rhombohedral B2GeO6Sr in R-3 | HSE06 | theoretical E_gap 6.51 eV
cubic Mn2PdS4 in Fd-3m | r²SCAN | atomic volume 17.8 Å³ per atom
Mg2CdS3 in Cmc21 | r2SCAN+rVV10 | incompressibility 61 GPa
trigonal AgCl6Rb2Rh in P-3m1 | r2SCAN+rVV10 | shear modulus μ 5 GPa | Young's modulus E 14 GPa
tetragonal Ru2Si2Sm in I4/mmm | r²SCAN | ρ_calc 8.01 g/cm^3 | ΔE vs. competing phases -174 meV per atom | DOS(EF) 0.42 per eV per atom
Ga in C2/c | r²SCAN (remark: relaxed again into space group Cmcm) | line resistivity at 8 nm linewidth and 300 K (square cross-section, r2SCAN with any spin-orbit coupling correction) 15.0 μΩ·cm | Drude relaxation time at 300 K (r2SCAN, with any spin-orbit correction) 4.4 fs | phonon contribution to the electrical resistivity at 77 K (Ziman formula) 2.09 μΩ·cm | plasma frequency (r2SCAN, with any SOC correction) 10.67 eV | relative increase in electron-phonon resistivity with temperature at 300 K in r²SCAN (spin-orbit correction included, if any) 0.343 % per K | resistivity along the most resistive direction divided by that along the least resistive (r²SCAN, any spin-orbit correction included) 1.54
tetragonal O10Sr4Ti3 in I4/mmm | an optimally tuned hybrid (PBE-based) | tuned fraction of short-range exact exchange 24.4 % | spread Ω of the Wannier function used in the optimal tuning 1.29 Å²
monoclinic MoNbO6Sr2 in C2/m | r2SCAN+rVV10 | net magnetic moment μ 0.00 μ_B/atom
Mg2ZnO3 in Immm | r²SCAN | atomic volume 9.4 Å³ per atom
Nd3Mg2Sb3 in P63/mcm | r2SCAN+rVV10 | ρ_calc 6.29 g/cm^3 | ΔE vs. competing phases 264 meV per atom | DOS(EF) 0.69 per eV per atom
tetragonal tungsten bronze Ba3Nb5O15 | r²SCAN | ρ_calc 5.82 g/cm^3 | ΔE vs. competing phases 1 meV per atom | E_coh 6.64 eV per atom | DOS(EF) 0.11 per eV per atom
defect chalcopyrite cadmium gallium selenide | r²SCAN | ρ_calc 5.16 g/cm^3 | ΔE vs. competing phases -19 meV per atom | E_coh 3.16 eV per atom; vs measured: density 5.32 g/cm³ (defect chalcopyrite)